Simulation summary

titanium monosilicide (Pnma), La on the Ti site by r2SCAN (remark: not checked against measurements) -> solution energy (against bulk La and bulk Ti) 3.41 eV
an extra Hf atom in amorphous NbN, relaxed from the largest voids, mean over sites by RPBE on r2SCAN geometries (remark: not checked against measurements; a learned potential made the glass) -> solution energy (against bulk Hf) -1.28 eV
NbC (Fm-3m), interstitial Re by PBEsol on r2SCAN geometries (remark: not checked against measurements; the ideal crystal is unstable in this method) -> solution energy (against bulk Re) 9.48 eV
tantalum(III) nitride (P-62m), Bi on the N site by optB86b-vdW on r2SCAN geometries (remark: not checked against measurements; may not be converged with the cell's size) -> solution energy (against bulk Bi and N2) 12.81 eV
zirconium disilicide (Cmcm), Ir on the Si site, most stable of the symmetry-inequivalent sites by RPBE on r2SCAN geometries (remark: not checked against measurements) -> solution energy (against bulk Ir and bulk Si) -0.22 eV
tantalum diboride (P6/mmm), Cr on the Ta site by r2SCAN (remark: not checked against measurements; the ideal crystal is unstable in this method) -> solution energy (against bulk Cr and bulk Ta) 0.77 eV
divanadium nitride (P-31m), Ge on the vanadium site by r2SCAN (remark: not checked against measurements) -> solution energy (against bulk Ge and bulk V) 3.69 eV